Calculated properties

Compound, Symmetry, Case, Theory, Remark, Result
"amorphous multicomponent oxide with In, Ga and Zn cations in a mole ratio of 2:1:1", -, "O atom (bonded to 2 Ga and 2 Zn; 2.83 Å from the defect) at an O vacancy with one H 2.1 Å away (charge -1; as H on metal; the missing O was bonded to 2 Ga and 1 Zn; the metals nearest to the vacant site are Ga at 1.6 Å, Zn at 1.9 Å, Ga at 1.9 Å, Ga at 2.7 Å and Zn at 3.4 Å)", LAK on r²SCAN geometries, "such values missed their lab check; a learned potential made the glass; it may ionize in a larger cell; metals trap two of the electrons, and in HSE06 such forms are almost never as stable as charge +1", quadrupole coupling C_Q of ¹⁷O 2.70 MHz
Cr at the Σ11 (113)[1-10] symmetric tilt grain boundary in bcc Mo, -, "substituting for Mo 1.1 Å from the boundary plane, one solute atom per 0.99 nm²", DFT (r2SCAN), this method missed its lab check, segregation energy from a substitutional site in bulk Mo (negative if bound) -0.30 eV
amorphous Ga-Zn mixed oxide with a molar Ga-to-Zn ratio of 1:2, -, "Zn atom (bonded to 4 O; 3.68 Å from the defect) at an O vacancy holding one H (charge -1; as H on metal; the missing O was bonded to 1 Ga and 2 Zn; nearest metals Zn at 1.3 Å, Zn at 2.0 Å, Ga at 2.7 Å, Ga at 3.2 Å and Ga at 3.4 Å)", DFT (r2SCAN), "such values missed their lab check; a learned potential made the glass; metals trap two of the electrons, and in HSE06 such forms are almost never as stable as charge +1", quadrupole coupling C_Q of ⁶⁷Zn 19.6 MHz; field-gradient asymmetry η 0.52
As vacancy near the Al2O3/Ga-terminated GaAs(001) interface, -, "interface 1, upper (001) surface of GaAs, cation-terminated, adjoining Al2O3: site 4.7 Å within GaAs, bonded to 4 Ga", TASK, one site in one model; one charge is only metastable; a nearby site is lower; a lower state of another sort isn't counted; the same calculation in HSE06 missed its lab check, transition level above valence band of GaAs (+3/+2) -0.20 eV; transition level above valence band of GaAs (+3/+1) -0.43 eV
alpha-quartz silicon(IV) oxide, -, "S on the O site neighboring F on the O site, N↑ − N↓ equivalent to 1 μB at q = 0 and 0 μB at q = -1, higher-lying local minimum at q = 0", hybrid DFT (HSE06), it has rearranged away from the named sites; one charge is never the lowest (negative U), mass-weighted displacement ΔQ between the charge states (0/-1) 9.05 amu^½ Å; largest displacement of an atom between the charge states (0/-1) 0.73 Å
short-circuited Mo(110)/wurtzite Al0.67Sc0.33N(0001)/Mo(110) capacitor, -, "8 cation planes thick, ordered alloy with zigzag chains of the rarer cation, bcc Mo strained to fit the film, abrupt single-domain model, with Sc in place of all the outermost cations at its top interface, polarized away from the top interface", r²SCAN+rVV10, "not checked against measurements; carriers spilled into the film in r2SCAN+rVV10, so barriers and fields reflect a pinned band edge, not the interface", out-of-plane electric field in the film (negative if it opposes the polarization) 11.9 MV/cm
homogeneous gas-phase protolytic reaction between NbCl5 and CH3SH producing Nb(CH3S)Cl4 and HCl, -, -, ωB97X-D3(BJ), -, "activation entropy at 298 K and 1 bar (from separated reactants, singlet path) -166.4 J/(mol K); zero-point contribution to the activation enthalpy (from separated reactants, singlet path) -3.7 kJ/mol"
interstitial O near the interface of Hf0.5Zr0.5O2/SiO2 on Si(001), -, "0.6 Å into the Si from interface 1, the upper (001) face of Si against SiO2, bonded to 2 Si at charge 0, bonded to 2 Si at charge -2", hybrid DFT (HSE06), one site in one model; a metastable level; its rebonding leaves an atom further out short of a bond; not converged with the cell's size; its depth differs with its charge; this method missed its lab check, mass-weighted displacement ΔQ between the charge states (-1/-2) 2.6 amu^½ Å
corundum-type gallium sesquioxide, -, "F interstitial, charge state -1", DFT (r2SCAN), -, on-site force constant of F (softest direction) 9.4 eV/Å²; on-site force constant of F (intermediate direction) 9.4 eV/Å²; on-site force constant of F (stiffest direction) 26.1 eV/Å²
Ni(iPr-amd)2 adsorbed on Al/Ni-terminated NiAl(110) precovered with 21.9 Ni per nm², -, "1.64 nm² cell, iPr-amd: N,N'-diisopropylacetamidinate", optB88-vdW//rev-vdW-DF2, the same calculation in rev-vdW-DF2 missed its lab check on clean surfaces, adsorption energy (negative if bound) -4.81 eV
solid Sr(C14H23)2(thf) (C14H23 has SMILES CC(C)c1cc(C(C)C)c(C(C)C)[cH-]1), -, 2 formula units per primitive cell of the C2/c molecular crystal, rev-vdW-DF2, "this method missed its lab check on differences between like compounds; melting and decomposition are ignored; this method overstates metal-organics' vapor pressures, on average over tenfold; this functional's sublimation energies depend on the pseudopotentials", log10 of the vapor pressure in Pa (25 °C) -11.4; log10 of the vapor pressure in Pa (200 °C) 0.1; log10 of the vapor pressure in Pa (250 °C) 2.0; log10 of the vapor pressure in Pa (300 °C) 3.5; sublimation temperature at a vapor pressure of 1 Torr 527 K
HfF4(100), -, "ligand transfer F* + In(CH3)3 → CH3* + InF(CH3)2, which hands CH3 to a top Hf atom (originally bonded to 6 F), A = 1.52 nm² per surface cell", ωB97M-V//r²SCAN+rVV10, not checked against measurements, energy of the most strongly bound state found (relative to the separated reactants) -1.66 eV; reaction energy (from the most strongly bound state found to the separated products) 2.66 eV
Pt2Al3, P-3m1, "freestanding nanowire (growth direction [10-10], diameter 0.65 nm), 15-atom Al9Pt6 repeat unit", PBEsol + non-self-consistent spin-orbit coupling on rescaled r²SCAN geometries, partly reconstructed from the ideal cut, density of states at the Fermi level 0.480 states/(eV atom)
amorphous Ga-Zn mixed oxide with a molar Ga-to-Zn ratio of 5:1, -, "O atom (bonded to 2 Ga and 1 Zn; 2.87 Å from the defect) at interstitial H (charge -1; as a hydroxyl; nearest metals Zn at 2.5 Å, Ga at 2.5 Å, Zn at 2.6 Å, Ga at 2.8 Å and Ga at 3.0 Å)", HSE06 on r²SCAN geometries, such values missed their lab check; a learned potential made the glass; metals trap two of the electrons, quadrupole coupling C_Q of ¹⁷O 5.74 MHz
a free-standing (0001) film of 7 cation layers cut from wurtzite (P63mc) AlN, -, "2×2 cell, with 3 × (OH⁻ added on the positive face and H⁺ added on the negative face), doped with 1 Ga for Al per 33 Å² cell, dopants in the outermost cation layer at the polarization's negative face", r²SCAN+rVV10, not checked against measurements, mean change on doping in the bond vectors of cation layer 7 (counted from the polarization's positive face) 0.12 Å
Ge4Se3S, P-1, "Sn on Se's site, an ordered alloy, on the 2i site with 3 Ge neighbours at a mean 2.57 Å", G0W0 from r²SCAN + r²SCAN+rVV10 relaxation energies, a charge may not be stable; not converged with the cell's size; not checked against measurements, transition level above valence band (+4/+2) 0.25 eV
"NH2 on the SrO-terminated, hydroxylated tetragonal SrTiO3(001) surface (3.3 nm⁻² OH bridging two Sr atoms, 3.3 nm⁻² lattice OH)", -, "undissociated, 0.83 molecules/nm²", r²SCAN+rVV10, "the real surface's reconstruction is left out; the surface is metastable, as it has a lower form", "shortest bond from adsorbate N to surface Sr 2.69 Å; shortest hydrogen bond (N-H···O, from the adsorbate's H to the acceptor) 1.97 Å; largest change in N-H bond length on adsorption 0.007 Å"
"Si,Sn-codoped polar orthorhombic HfO2 (Pca2₁) with 6.25% Si and 6.25% Sn on the cation sites", -, "zero external stress, one special quasi-random Hf28Si2Sn2O64 cell, domain-wall-free switching with interchange of the spacer and polar layers", DFT-PBEsol, the same calculation in r2SCAN+rVV10 missed its lab check; the polar phase is strongly distorted; real films switch at far lower fields, intrinsic coercive field from the path's steepest slope (forward) 6.8 MV/cm; intrinsic coercive field from the path's steepest slope (backward) 6.6 MV/cm
(-111) facet of monoclinic HfO2 hydroxylated to 2.3 terminal and 2.3 bridging OH sites per nm², -, "band of the antisymmetric Hf-O stretch of O bonded to three Hf (mixed with the skeletal bend at Hf bonded to seven O; antisymmetric Hf-O stretch of O bonded to two Hf; one mode per cell) at the reacting site before the step (O)2HfCl2* + H2O → (O)2HfCl(OH)* + HCl (earlier: HfCl4 binds at O-H and loses Cl as HCl, then the grafted group loses Cl as HCl to another O-H), A_cell = 1.3 nm²", DFT-PBEsol, "not checked against measurements; less sure, as it couples to atoms that were held", "infrared intensity (per cell, field normal to the surface) 22 km/mol"
reaction Rh(CH2CHCHCH2)(Cp)* + O* → Rh(Cp)* + CH2CHCHCH2O* on Rh(211), -, -, harmonic transition-state theory on r²SCAN+rVV10//rev-vdW-DF2, "the same calculation in rev-vdW-DF2 missed its lab check on barriers; an adsorbate's ring lies on the surface, and has nearly left its metal; the path may rise further; a much lower path may exist; only an estimate, as no saddle converged; the slab's lower magnetic state isn't used", "log10 of the backward rate constant in s⁻¹ (300 °C, per site at unit coverages) -8.8"
perovskite BaZrO3 with 1 Zn substituting for Zr and 1 O vacancy per 8 formula units, -, "most favorable arrangement found, cell and ions relaxed, space group Cm (No. 8), referred to pseudo-cubic axes a ≤ b ≤ c", DFT (LDA), "the same calculation in r2SCAN+rVV10 missed its lab check; the cell is polar, so this may be a frozen ferroelectric's response", soft-mode frequency along a 203 cm-1; soft-mode frequency along b 203 cm-1; soft-mode frequency along c 85 cm-1; soft-mode share of the ionic permittivity along a 0.13; soft-mode share of the ionic permittivity along b 0.13; soft-mode share of the ionic permittivity along c 0.11
cubic diamond (carbon), -, "substitutional Mo atom, charge +1, spin 1/2, about C2v symmetry, nucleus: Mo with 12 C at 1.85 to 2.57 Å, part of the defect and with the most spin", PBEsol on HSE06 geometries, "transition-metal guests' couplings missed their lab check; the orbital term is left out, and may be large", isotropic ⁹⁵Mo hyperfine coupling a 37.3 MHz; axial ⁹⁵Mo hyperfine coupling b (A∥ = a + 2b) 28.4 MHz
"N/F anion-codoped Pca21 Hf0.5Zr0.5O2, N on 3.12% and F on 3.12% of the anion sublattice", -, "stress-free, single Hf16Zr16O60N2F2 special quasirandom structure, collective polarization reversal through the nonpolar tetragonal intermediate", DFT (LDA), not checked against measurements, "switching barrier 57.9 meV per formula unit; energy of the reversed state relative to the start, with the dopants left in place 1.0 meV per formula unit; spontaneous polarization (half the charge switched along c) 53.3 μC/cm²"
gaseous Co(CH3N(CH3)NH)(acac), -, acac: acetylacetonate, PBE0-D3(BJ)//ωB97X-D3(BJ), a ground state's spin is unsure, energy of the doublet relative to the quartet 7.1 kJ/mol